DFT results

Crystal	Case	Functional	Remark	¹⁷O QCC (C_Q) [MHz]
amorphous indium gallium zinc oxide with an atomic ratio of In:Ga:Zn = 1:4:1	O atom (bonded to 2 Ga and 1 Zn at 1.87 to 1.90 Å), quenched structure 5, no defects	r²SCAN with semicore states	such values missed their lab check; a learned potential made the glass	6.80